- VCrGaC in P3̄m1, No. 164: r²SCAN density of states within about 0.4 eV of the Fermi level 0.642 states/eV per atom, energy relative to the P63mc order -5.049 meV/atom
- W₂CoIr in Pmma, No. 51, -1.5% biaxial strain in the (010) plane: optPBE-vdW density of states within about 0.4 eV of the Fermi level 0.776 states/eV per atom
- LaIrBiO6 in P-31c: BLYP density of states within about 0.4 eV of the Fermi level 0.431 states/eV per atom, spin polarisation near the Fermi level -26.98 %, largest spin moment on one atom 0.573 μB
- 4Hc-TaSe₂: rev-vdW-DF2+SOC density of states within about 0.4 eV of the Fermi level 0.660 states/eV per atom
- MnAu₈Cu₂ in C2/m, No. 12, -1.5% biaxial strain in the (100) plane: HSEsol density of states within about 0.4 eV of the Fermi level 0.233 states/eV per atom, spin polarisation near the Fermi level -3.48 %, largest spin moment on one atom 4.487 μB
- Zr₄NO in I4₁md, No. 109: DFT-LDA density of states within about 0.4 eV of the Fermi level 0.510 states/eV per atom
- VMo3S7Se in Cm, -3% uniaxial strain along [001]: r2SCAN+D3(BJ) density of states within about 0.4 eV of the Fermi level 0.302 states/eV per atom, energy relative to the unstrained cell 10.74 meV/atom, uniaxial stress, positive in tension -6.447 GPa
- Ru₄CoIr₇ in C2, No. 5: r²SCAN density of states within about 0.4 eV of the Fermi level 0.926 states/eV per atom
- HfV₂N₃ in P2₁/m, No. 11: r²SCAN density of states within about 0.4 eV of the Fermi level 0.361 states/eV per atom
- AuSn₂Sb₃ in Cm, No. 8, Cm order: OFR2 density of states within about 0.4 eV of the Fermi level 0.280 states/eV per atom
- SrIn₆Zn₄ in P6̄m2, No. 187: DFT-LDA (remark: doubtful) density of states within about 0.4 eV of the Fermi level 0.415 states/eV per atom
- Ti₂NbMoSe₈ in Cm, No. 8, +0.5% biaxial strain in the (100) plane: HSE density of states within about 0.4 eV of the Fermi level 0.185 states/eV per atom, spin polarisation near the Fermi level 12.25 %, largest spin moment on one atom 0.512 μB
- CrCu3 in I4/mmm: r²SCAN density of states within about 0.4 eV of the Fermi level 0.276 states/eV per atom, shear modulus (Hill average) 59.34 GPa, Young's modulus (Hill average) 155.9 GPa, largest spin moment on one atom 3.485 μB, Poisson's ratio (Hill average) 0.314, longitudinal speed of sound in a polycrystal 5.178 km/s
- ordered Au₂Sn₀.₅Ge₀.₅Sb in Cmmm, No. 65: r2SCAN+SOC density of states within about 0.4 eV of the Fermi level 0.411 states/eV per atom
- PdV₇Ge₄ in P3̄m1, No. 164: HISS density of states within about 0.4 eV of the Fermi level 0.677 states/eV per atom
- Zn₄BiAs₂ in P1, No. 1: r²SCAN density of states within about 0.4 eV of the Fermi level 0.223 states/eV per atom